Within DFT-r2SCAN, rhombohedral AuCoIr2La6 [R3, rhombohedral] is found to have an a-axis length of 7.238 Å and a length of lattice vector c of 20.08 Å.
Within DFT-r2SCAN, Bi substituting for Sn (site 2 of 3) in Sn2Si3 [I-4m2] (1 in 12) is found to have an a-axis length of 4.176 Å, a length of lattice vector c of 29.63 Å, a mean distance between the dopant and its 4 nearest neighbours of 2.716 Å and an atomic volume change ΔΩ/Ω0 of 0.710 %.
Within DFT-r2SCAN, the point defect F_O in infinite-layer CuBaO2 (sublattice concentration 1/16) is found to have an a-axis length of 3.996 Å, a length of lattice vector c of 3.807 Å, a mean distance between the dopant and its 2 nearest neighbours of 2.142 Å and an atomic volume change ΔΩ/Ω0 of 0.845 %.
tetragonal Cs2GeF2Cl4 [I4/mmm, tetragonal] was studied in DFT-HSE06, where its a-axis length equals 7.224 Å, its length of lattice vector c equals 10.29 Å, its crystal density equals 3.204 g/cm^3, its mean nearest-neighbor separation equals 2.431 Å and its smallest interatomic separation equals 1.794 Å.
Within DFT-r2SCAN, In substituting for Zn (8-fold site) in Ir2AuZn3 [C2/m] (1 in 12) is found to have an a-axis length of 4.250 Å, a b-axis length of 12.82 Å, a length of lattice vector c of 3.173 Å, a mean distance between the dopant and its 8 nearest neighbours of 2.705 Å and an atomic volume change ΔΩ/Ω0 of 2.308 %.
monoclinic AlMo5Nb6 [C2/m, monoclinic] was studied in DFT-r2SCAN, where its a-axis length equals 7.899 Å, its b-axis length equals 13.68 Å and its length of lattice vector c equals 4.534 Å.
Within DFT-HSE06, rhombohedral Nb3HfO6 [R-3, rhombohedral] is found to have an a-axis length of 8.136 Å and a length of lattice vector c of 14.51 Å.
monoclinic InSc2N3 [P2/m, monoclinic] was studied in DFT-r2SCAN, where its a-axis length equals 5.585 Å, its b-axis length equals 3.221 Å and its length of lattice vector c equals 7.879 Å.